Simulation summary

an intermediate of the gas-phase silylation RhCp(CO)2 + SiH4 → Rh(SiH3)(CO)2 + CpH (singlet, whose only reacting bonds are the old Rh-C and the new Rh-Si) was studied in ωB97X-D3(BJ), where its Rh-C distance (bond that the reaction breaks) equals 2.18 Å, its Rh-C Mayer bond order (bond that the reaction breaks) equals 1.12, its H-Si distance (bond that the reaction breaks) equals 2.35 Å, its H-Si Mayer bond order (bond that the reaction breaks) equals 0.10, its Rh-Si distance (bond that the reaction forms) equals 2.30 Å and its Rh-Si Mayer bond order (bond that the reaction forms) equals 0.92.
Within PBEsol, interstitial B at the ⟨100⟩ edge dislocation in Mo (Im-3m) (Burgers vector ⟨100⟩, line along ⟨011⟩, glide plane (011), one defect per 8.9 Å of line) (remark: the same calculation in r2SCAN missed its lab check in other metals) is found to have a binding energy to the dislocation (positive if they attract) of 3.39 eV.
an isolated pair of neutral Mn and Zn atoms (lowest electronic state found, relative to the separate atoms) was studied in scalar-relativistic Hartree-Fock (remark: not checked against measurements), where its interaction energy (0.6 Å apart) equals 636.0 eV, its interaction energy (0.7 Å apart) equals 367.8 eV, its interaction energy (0.8 Å apart) equals 227.5 eV, its interaction energy (0.9 Å apart) equals 146.5 eV, its interaction energy (1 Å apart) equals 96.32 eV and its interaction energy (1.1 Å apart) equals 63.89 eV.
Within scalar-relativistic MP2, the isolated neutral Ca–W diatomic system (lowest electronic state found, head-on collision, by centre-of-mass energy) (remark: not checked against measurements; lacks spin-orbit coupling, which matters here; less sure, as one determinant describes the pair poorly) is found to have a distance of closest approach (at 1 eV) of 2.199 Å and a distance of closest approach (at 3 eV) of 1.877 Å.
Within PBEsol, the band of the antisymmetric Sn-H stretch of SnH3 bonded to Si (one mode per cell) at the reacting site after the step SnH4(g) → SnH3* + H* (at the two atoms of one dimer (bare Si and bare Si)) on bare silicon (001) surface with a 2×1 reconstruction (2.4 nm² cell) (remark: the product may have lower forms) is found to have a harmonic wavenumber of 1879 cm-1.
Within LAK with a full core hole on r²SCAN geometries, the O atom (of those within 4 Å) whose 1s level changes most at an O vacancy (charge 0) in a-InGaZnO$_{4}$ (cooling rate 270 K/ps) (remark: such values missed their lab check; a learned potential made the glass; some sites aren't minima in HSE06; some sites include a lasting rearrangement of the glass) is found to have a shift of the centroid of the O K-edge absorption (relative to the same atom without the defect, mean over 16 sites) of -0.05 eV, a shift of the centroid of the O K-edge absorption (relative to the same atom without the defect, lowest of 16 sites) of -0.42 eV, a shift of the centroid of the O K-edge absorption (relative to the same atom without the defect, highest of 16 sites) of 0.27 eV and a scatter (1σ) of the shift of the centroid of the O K-edge absorption (over 16 sites) of 0.18 eV.
monoclinic (P21/c) ZrO2 with Sr on 3.12% of the cation sites and Mo on 3.12% of the cation sites (stress-free, one quasi-random Zr30SrMoO64 cell) was studied in LDA (remark: not checked against measurements), where its shortest edge of the pseudocubic cell equals 5.093 Å, its middle edge of the pseudocubic cell equals 5.193 Å and its longest edge of the pseudocubic cell equals 5.230 Å.
The reaction In-O + HF → In-F + H-O of one molecule with one In-O bond in amorphous In2O3 (at one 2.3 Å bond picked as typical, with the attacked In bonded to 7 O, and the leaving O to 4 In at angles of 99°, 107° and 121° to the bond) was studied in rev-vdW-DF2 on r²SCAN+rVV10 geometries (remark: the same calculation in r2SCAN+rVV10 missed its lab check on reaction energies; a learned potential made the glass; other bonds change too; the search is unsure in glasses with a metal; the molecule falls apart with no barrier), where its reaction energy (from the free gas and the empty glass, negative if favourable) equals 0.28 eV.
the reaction CO2* → CO* + O* on Si-terminated Mo3Si(110) was studied in optB88-vdW//rev-vdW-DF2 (remark: not checked against measurements), where its reaction energy (each species adsorbed separately) equals -1.21 eV.
Within transition-state theory on r²SCAN+rVV10, the reaction [C5H14NSi]* + Hf(MeCp)2Me(OMe) → Me* + [C5H14NSi]Hf(MeCp)2(OMe)* (Hf(MeCp)2Me(OMe) = methoxo(methyl)bis(methylcyclopentadienyl)hafnium) at a full inhibitor layer of (dimethylamino)trimethylsilane (bound by SiMe3(NMe2) → SiC5H14N* + ½ H2; 1.9 per nm²) on bare Ru(0001) (1.57 nm² cell, gas at 10 Pa) (remark: not checked against measurements; from a constrained structure, not a true saddle; with estimated vibrations) is found to have a log10 of the prefactor of the reaction from the adsorbed state in s⁻¹ (250 °C) of 10.5 and a log10 of the rate constant of the reaction from the adsorbed state in s⁻¹ (250 °C) of -12.1.
H$_{2}$O$_{2}$ oxidation of the Ge–Ge linkage of GeH(GeH$_{3}$)$_{2}$-GeH$_{3}$ (a molecular model of germanium) in water (3 further explicit waters, etchant at 1 mol/L, one-step oxidation) was studied in r²SCAN-D4/SMD//B3LYP-D4 (remark: this method missed its lab check; B3LYP-D4 and ωB97M-V disagree, so the saddle may be misplaced; ωB97M-V's barriers for Ge and SiGe are far above those from measured etch rates), where its Gibbs energy barrier at 25 °C (largest rise from the reactants or any minimum reached first) equals 109.0 kJ/mol and its log10 of the Eyring rate per bond in s⁻¹ (25 °C, 1 mol/L of etchant) equals -6.3.
Within RPBE on r²SCAN geometries, W diffusion by exchange with a vacancy in tantalum nitride (P-6m2) (on Ta's site, paired with a vacancy of Ta) (remark: the same calculation in r2SCAN missed its lab check) is found to have an activation energy of diffusion at a fixed vacancy concentration of 3.43 eV.
O at a substitutional site in trigonal tellurium (with the pure elements as reservoirs) was studied in rev-vdW-DF2 with HSE06 band edges (remark: an unsure finite-size correction; not checked against measurements), where its formation energy with Fermi level in mid gap equals -0.24 eV and its most stable charge with Fermi level in mid gap equals 0.00 e.
Sn single atom + V_S(top) + V_S(bottom), nearest pair, in free-standing 1T-SnS$_{2}$ monolayer was studied in rev-vdW-DF2 on r²SCAN+rVV10 geometries (remark: the same calculation in r2SCAN+rVV10 missed its lab check), where its binding energy (at its deepest site, against the free atom, positive if bound) equals 3.61 eV, its energy relative to the free atom (at the transition state for passing through) equals -1.95 eV, its energy relative to an adatom on the pristine sheet (at its deepest site) equals -0.87 eV and its energy relative to an adatom on the pristine sheet (at the transition state for passing through) equals 0.79 eV.
the gas-phase DI process e⁻ + HfCl$_{3}$(NCO) → 2e⁻ + HfCl$_{3}$⁺ + NCO was studied in ωB97M-V//ωB97X-D3(BJ) (remark: not checked against measurements), where its thermochemical threshold energy at 0 K equals 13.20 eV.
Within PBEsol on HSE06 geometries, the mean line of the regular Si atoms inside the 4H-SiC in a stack of nitrided SiO2 on 4H-SiC(11-20) (remark: one small model of the interface; the frozen core made Si's shifts 12% too large in test molecules) is found to have a standard deviation over atoms of the initial-state Si 2p shift of 0.07 eV.
a vacuum-separated HfO$_{2}$ (101) slab containing 5 cation planes and constructed from the tetragonal structure (space group P42/nmc) (indexed on a 3.6 × 3.6 × 5.2 Å cell, at +3% biaxial strain, bare, held to its symmetry) was studied in PBEsol on r²SCAN+rVV10 geometries (remark: not checked against measurements; keeps its phase only while its symmetry is held), where its surface energy (mean of both faces, relative to the equally strained crystal) equals 1.46 J/m2, its energy relative to the bulk monoclinic (P21/c) phase without strain equals 605.8 meV per cation and its magnitude of the difference between its faces' vacuum levels equals 0.00 eV.
Within harmonic transition-state theory on rev-vdW-DF2, the reaction chain-C6* → CCCCC* + C* on Co/Si-terminated CoSi(100) (chain-C6: a chain of bare carbon atoms) (remark: this method missed its lab check on barriers; the barrier may be far too high, as the path may not begin at the reactant's lowest pose) is found to have a log10 of the forward rate constant in s⁻¹ (200 °C) of -3.7, a log10 of the forward rate constant in s⁻¹ (300 °C) of -0.9 and a log10 of the forward rate constant in s⁻¹ (400 °C) of 1.0.
Within r2SCAN, a free-standing 0.58 nm diameter [010] nanowire of IrSi (Pnma) (6 atoms per repeat, as Ir3Si3) (remark: this method missed its lab check on elements' work functions; magnetic here, unlike the bulk, perhaps spuriously) is found to have a work function of 4.50 eV.
Within r²SCAN+rVV10, Hf$_{0.5}$Zr$_{0.5}$O$_{2}$ in the tetragonal P42/nmc structure with Ga replacing 12.5% of the cations, charge-balanced by vacancies on 3.12% of the O sites (stress-free, one quasi-random Hf14Zr14Ga4O62 cell) (remark: the tetragonal cell is distorted, and is tetragonal only on average) is found to have a mean Bader charge of Ga of 1.98 e, a mean Bader charge of Hf of 2.73 e, a mean Bader charge of Zr of 2.69 e and a mean Bader charge of O of -1.35 e.
Within binary-encounter-Bethe (BEB) theory on Hartree-Fock orbitals with an ωB97M-V threshold, gaseous GeCl(OMe) (name: chloro(methoxo)germanium) (remark: not checked against measurements) is found to have a peak total electron-impact ionization cross section of 10.5 Å² and an electron energy at the peak of the ionization cross section of 73 eV.
The reaction Al-O + H2O → Al-OH + H-O of one molecule with one Al-O bond in amorphous Al3O3N (at one 1.74 Å bond picked for a low transition state, with the attacked Al bonded to 3 O and 1 N, and the leaving O to 3 Al at angles of 117° and 126° to the bond) was studied in r²SCAN+rVV10 (remark: a learned potential made the glass; other bonds change too), where its zero-point correction to the energy of the molecule beside the bond before it reacts (relative to the free gas and the empty glass) equals 0.12 eV.
Within r²SCAN+rVV10, tetragonal (P4mm) BaTiO$_{3}$(001) sandwiched between short-circuited Ag(001) electrodes (17 cation planes thick, ending in TiO2, fcc Ag strained to fit the film, abrupt single-domain model, planes counted from the interface that the polarization points away from) (remark: not checked against measurements) is found to have an out-of-plane polar cation-anion offset in cation plane 7 of 0.12 Å, an out-of-plane polar cation-anion offset in cation plane 8 of 0.09 Å, an out-of-plane polar cation-anion offset in cation plane 9 of 0.10 Å, an out-of-plane polar cation-anion offset in cation plane 10 of 0.07 Å, an out-of-plane polar cation-anion offset in cation plane 11 of 0.06 Å and an out-of-plane polar cation-anion offset in cation plane 12 of 0.02 Å.
the gas-phase dissociation ReO3Me → ReO2Me + O was studied in r²SCAN-D4//ωB97X-D3(BJ) (remark: not checked against measurements), where its bond dissociation energy at 0 K equals 6.93 eV.
N out-diffusion at Al-terminated Al$_{3}$Ta(110) (1.4 N atoms/nm², from its most stable site 2.15 to 4.3 Å deep to that up to 2.15 Å deep) was studied in r²SCAN+rVV10 on rescaled rev-vdW-DF2 geometries (remark: not checked against measurements), where its overall barrier (without zero-point energy) equals 1.19 eV.
Within optB88-vdW//rev-vdW-DF2, the reaction Co(tmeda)Cl* + AlH(CH3)2Cl* → Co(tmeda)(CH3)Cl* + AlH(CH3)Cl* on Al/Co-terminated CoAl(110) (tmeda: tetramethylethylenediamine) (remark: the same calculation in rev-vdW-DF2 missed its lab check; only an estimate, as no saddle converged) is found to have an activation barrier from the separately adsorbed reactants of 1.35 eV.
the reaction IrF$_{2}$(NH$_{2}$)(g) + e⁻ → IrF$_{2}$(g) + NH$_{2}$⁻(g) was studied in B2GP-PLYP-D3(BJ)//ωB97X-D3(BJ) (remark: not checked against measurements), where its thermochemical threshold energy at 0 K equals 2.10 eV.
Within HSE06 on r²SCAN geometries, an H atom (neighbours Zn at 1.80 Å (which has 3 O), Zn at 1.81 Å (4 O); nearest O at 2.33 and 2.49 Å) at an O vacancy holding two H (charge +1; as two H on metals; the missing O was bonded to 1 In and 3 Zn; nearest metals In at 1.9 Å, Zn at 2.1 Å, Zn at 2.2 Å, Zn at 2.4 Å and In at 3.3 Å) in amorphous In-Zn mixed oxide with a molar In-to-Zn ratio of 1:3 (remark: a learned potential made the glass; the structure isn't a minimum in HSE06; this form is never the stable one in HSE06) is found to have an isotropic ¹H hyperfine coupling of 777 MHz, a principal ¹H hyperfine value (smallest in size) of 773 MHz, a principal ¹H hyperfine value (middle in size) of 777 MHz and a principal ¹H hyperfine value (largest in size) of 780 MHz.
CHOH adsorbed on Rh(111) precovered with 6.0 Cl per nm² (1.01 nm² cell) was studied in rev-vdW-DF2, where its net Bader charge on the adsorbate equals 0.17 e, its work function change on adsorption equals -0.09 eV and its highest harmonic wavenumber of the adsorbate equals 3331 cm-1.
Within r²SCAN+rVV10 + spin-orbit coupling, Co on Se's site in free-standing monolayer 2H-WSe2 (remark: such values missed their lab check) is found to have a transition level above valence band (+1/0) of 0.01 eV, a transition level below conduction band (+1/0) of 1.40 eV, a transition level relative to the vacuum level (+1/0) of -5.08 eV, a transition level above valence band (0/-1) of 1.28 eV, a transition level below conduction band (0/-1) of 0.14 eV and a transition level relative to the vacuum level (0/-1) of -3.81 eV.
an isolated pair of neutral Rh and Cd atoms (lowest electronic state found, relative to the separate atoms) was studied in scalar-relativistic ωB97M-V (remark: not checked against measurements), where its interaction energy (2.4 Å apart) equals -0.871 eV.
Within r2SCAN, LuPt$_{2}$B (P6$_{2}$22) (r2SCAN structure) is found to have a mean Fermi velocity of 3.33 ×10⁵ m/s.